Computed values

Q: What does HSE06 on r²SCAN+rVV10 geometries give for an isolated slab with 2 metal-atom layers built from bulk ferroelectric Pca21 HfO2 in the (010) orientation (polar axis: c, in-plane lattice: relaxed, reference area: as cut, adsorbates: none) (remark: not checked against measurements)?
A: The E_rel of the parent crystal (reference: bulk monoclinic P21/c) is 72.4 meV per cation.

Q: What does one-shot HSE06 on r²SCAN+rVV10 orbitals and geometries give for a free-standing (100) slab of nonpolar orthorhombic (Pbcn) ZrO2 with 2 cation layers (indices defined for lattice constants 5.0, 5.6, 5.2 Å, nothing adsorbed) (remark: not checked against measurements)?
A: The E_rel of the parent crystal (reference: bulk monoclinic P21/c) is 108.6 meV per cation.

Task: estimate the LDA on r²SCAN+rVV10 geometries result for an isolated slab with 5 metal-atom layers built from bulk ferroelectric Pca21 Hf0.5Zr0.5O2 in the (111) orientation (alternating hafnium and zirconium planes, polar along c, oxygen atoms added in peroxide form, 1 for every 45 Å² of each face) (remark: not checked against measurements).
Answer: E_rel of the parent crystal (reference: bulk monoclinic P21/c) 43.3 meV per cation and difference in vacuum energy level, positively poled face minus negatively poled face -1.73 eV